Computed values

r²SCAN run on CuGa₂LaPd in P4/nmm, no. 129, face: (1 1 2) finished: surface energy of the lowest termination of (112) = 1.10 J/m²
r²SCAN run on Dy₂SeSn in I4₁/amd, no. 141, face: (1 1 2) finished: surface energy of the lowest termination of (112) = 1.08 J/m²